According to DFT (PBE), the (110) facet of rock-salt PbTe (4.6 Å slab) has a mean nearest-neighbour distance of 3.057 Å, a vertical distance between the film's topmost and bottommost nuclei of 2.451 Å and a shortest interatomic distance of 3.057 Å.
At the DFT (PBEsol) level, the (11-20) surface of GeSiCSn [R3m] (7.5 Å film) shows a mean nearest-neighbour distance of 2.052 Å, a vertical distance between the film's topmost and bottommost nuclei of 6.771 Å and a shortest interatomic distance of 1.793 Å.
According to DFT (PBEsol), the (11-20) facet of ZrSiC2 [P63mc, #186] (4.9 Å slab) has a mean nearest-neighbour distance of 1.912 Å, a vertical distance between the film's topmost and bottommost nuclei of 3.528 Å and a shortest interatomic distance of 1.786 Å.
At the DFT (PBEsol) level, the (100) facet of Zr3Ga2 [P4/mbm, #127] (10.9 Å slab) shows a mean nearest-neighbour distance of 2.711 Å, a vertical distance between the film's topmost and bottommost nuclei of 9.505 Å and a shortest interatomic distance of 2.578 Å.
At the DFT (PBEsol) level, the (001) facet of orthorhombic InS (7.9 Å slab) shows a mean nearest-neighbour distance of 2.530 Å, a vertical distance between the film's topmost and bottommost nuclei of 8.810 Å and a shortest interatomic distance of 2.527 Å.
At the rev-vdW-DF2 level, a freestanding sheet of PbC2O4 [P-1, #2] (2 layers thick) shows a mean nearest-neighbour distance of 1.426 Å, a thickness between the outermost atoms of 8.407 Å and a mean interlayer distance of 4.778 Å.
According to DFT (PBE), the (100) facet of Cs2PdI2F4 [C2/m, #12] (13.3 Å slab) has a mean nearest-neighbour distance of 2.395 Å, a vertical distance between the film's topmost and bottommost nuclei of 10.92 Å and a shortest interatomic distance of 1.972 Å.
At the DFT (PBEsol) level, the (10-10) facet of HfZr2CN2 [P-3m1, #164] (5.6 Å slab) shows a mean nearest-neighbour distance of 2.082 Å, a vertical distance between the film's topmost and bottommost nuclei of 4.237 Å and a shortest interatomic distance of 2.021 Å.
At the DFT (PBEsol) level, the (110) facet of CrTiN2 [P4/mmm, #123] (6.2 Å slab) shows a mean nearest-neighbour distance of 2.041 Å, a vertical distance between the film's topmost and bottommost nuclei of 4.264 Å and a shortest interatomic distance of 1.967 Å.
At the DFT (r2SCAN) level, the (001) surface of IrGe [Pnma] (9.4 Å film) shows a mean nearest-neighbour distance of 2.458 Å, a vertical distance between the film's topmost and bottommost nuclei of 8.021 Å and a shortest interatomic distance of 2.430 Å.
According to DFT (PBE), the (10-10) surface of NbReSi [P-62m] (5.9 Å film) has a mean nearest-neighbour distance of 2.532 Å, a vertical distance between the film's topmost and bottommost nuclei of 4.351 Å and a shortest interatomic distance of 2.373 Å.
At the DFT-LDA level, the (11-20) facet of ZnSiN2 [R3m, #160] (7.6 Å slab) shows a mean nearest-neighbour distance of 1.749 Å, a vertical distance between the film's topmost and bottommost nuclei of 6.740 Å and a shortest interatomic distance of 1.629 Å.
At the PBE+D3(BJ) level, a freestanding sheet of Bi2Te2Se [R-3m, #166] (2 layers thick) shows a mean nearest-neighbour distance of 3.054 Å, a thickness between the outermost atoms of 17.21 Å and a mean interlayer distance of 9.966 Å.
At the DFT (PBE) level, the (11-20) facet of ordered Ga0.6Al0.4P0.4As0.6 [R3m, #160] (4.0 Å slab) shows a mean nearest-neighbour distance of 2.369 Å, a vertical distance between the film's topmost and bottommost nuclei of 2.629 Å and a shortest interatomic distance of 2.301 Å.
According to DFT (PBEsol), the (010) facet of La2OS2 [Pnma, #62] (4.1 Å slab) has a mean nearest-neighbour distance of 2.473 Å, a vertical distance between the film's topmost and bottommost nuclei of 3.358 Å and a shortest interatomic distance of 2.257 Å.
At the DFT (PBEsol) level, the (11-20) facet of WCo [P-6m2, #187] (6.7 Å slab) shows a mean nearest-neighbour distance of 2.468 Å, a vertical distance between the film's topmost and bottommost nuclei of 5.253 Å and a shortest interatomic distance of 2.422 Å.
According to DFT (PBE), a (11-20) film of GaAlN2 (about 8 Å thick, with In for the outermost Ga) has a mean nearest-neighbour distance of 1.895 Å, a thickness between the outermost atoms of 6.657 Å and a first-neighbor distance from a substitutional site to the film's host atoms of 2.093 Å.
According to PBE+D3(BJ), a sheet of WMoS4 [C2/m] (1 layer) has a mean nearest-neighbour distance of 2.405 Å, a thickness between the outermost atoms of 3.145 Å, a cell parameter a of 3.156 Å and a unit cell dimension b of 5.467 Å.
According to DFT (r2SCAN), the (110) surface of fcc Ir [Fm-3m] (4.1 Å film) has a mean nearest-neighbour distance of 2.554 Å, a vertical distance between the film's topmost and bottommost nuclei of 2.496 Å and a shortest interatomic distance of 2.496 Å.
According to DFT (PBEsol), the (11-20) facet of LiInTe2 [P3m1, #156] (6.8 Å slab) has a mean nearest-neighbour distance of 2.697 Å, a vertical distance between the film's topmost and bottommost nuclei of 5.150 Å and a shortest interatomic distance of 2.632 Å.
According to DFT (PBE), the (100) surface of MgZnTe2 [Pmn21] (8.9 Å film) has a mean nearest-neighbour distance of 2.662 Å, a vertical distance between the film's topmost and bottommost nuclei of 7.337 Å and a shortest interatomic distance of 2.589 Å.
According to DFT (PBEsol), the (010) facet of MgSi [P-1, #2] (5.8 Å slab) has a mean nearest-neighbour distance of 2.555 Å, a vertical distance between the film's topmost and bottommost nuclei of 4.704 Å and a shortest interatomic distance of 2.408 Å.
According to rev-vdW-DF2, a freestanding sheet of WSeTe [P-3m1, #164] (2 layers thick) has a mean nearest-neighbour distance of 2.615 Å, a thickness between the outermost atoms of 10.16 Å and a mean interlayer distance of 6.572 Å.
At the DFT (PBE) level, the (11-20) facet of InGaMgO4 [R3m, #160] (5.1 Å slab) shows a mean nearest-neighbour distance of 1.963 Å, a vertical distance between the film's topmost and bottommost nuclei of 3.600 Å and a shortest interatomic distance of 1.882 Å.
According to DFT (PBE), the (100) surface of ScAg2 [I4/mmm] (5.4 Å film) has a mean nearest-neighbour distance of 2.891 Å, a vertical distance between the film's topmost and bottommost nuclei of 3.531 Å and a shortest interatomic distance of 2.877 Å.
At the DFT (PBEsol) level, a (100)-oriented film of TaW (t ≈ 11 Å, outermost W atoms replaced with Ru) shows a mean nearest-neighbour distance of 2.671 Å, a thickness between the outermost atoms of 9.396 Å and a first-neighbor distance from a substitutional site to the film's host atoms of 2.589 Å.
According to DFT (r2SCAN), the (100) facet of Ru2Si [Pnma, #62] (5.2 Å slab) has a mean nearest-neighbour distance of 2.429 Å, a vertical distance between the film's topmost and bottommost nuclei of 4.271 Å and a shortest interatomic distance of 2.358 Å.
At the DFT (PBE) level, the (100) facet of PtPdSn8 [C222, #21] (13.1 Å slab) shows a mean nearest-neighbour distance of 2.747 Å, a vertical distance between the film's topmost and bottommost nuclei of 12.51 Å and a shortest interatomic distance of 2.675 Å.
At the DFT-LDA level, the (010) facet of ordered Ta0.5Nb0.5N [Imm2, #44] (4.3 Å slab) shows a mean nearest-neighbour distance of 2.051 Å, a vertical distance between the film's topmost and bottommost nuclei of 2.854 Å and a shortest interatomic distance of 2.008 Å.
According to DFT (PBE), the (100) surface of Ta2Se [P4/nmm] (6.7 Å film) has a mean nearest-neighbour distance of 2.645 Å, a vertical distance between the film's topmost and bottommost nuclei of 5.324 Å and a shortest interatomic distance of 2.604 Å.
According to r2SCAN+D3(BJ), a sheet of LuOBiS2 [P4/nmm] (1 layer) has a mean nearest-neighbour distance of 2.436 Å, a thickness between the outermost atoms of 11.01 Å and a cell parameter a of 3.848 Å.
According to DFT (r2SCAN), a freestanding sheet of ordered NbTe1.5S0.5 has a mean nearest-neighbour distance of 2.618 Å, a thickness between the outermost atoms of 3.989 Å, a cell parameter a of 7.215 Å, a unit cell dimension b of 12.56 Å and a ⟨dNN⟩ for Nb of 2.439 Å.